Simulation summary

Crystal	Space group	Theory	Elastic constant C12 [GPa]	Elastic constant C13 [GPa]	Elastic constant C33 [GPa]	Elastic constant C44 [GPa]	Largest spin moment on one atom [μB]	Poisson's ratio (Hill average)
YPt2Ni	P4/mmm, tetragonal	r2SCAN	119.4	135.6	252.6	84.14	0.480	0.309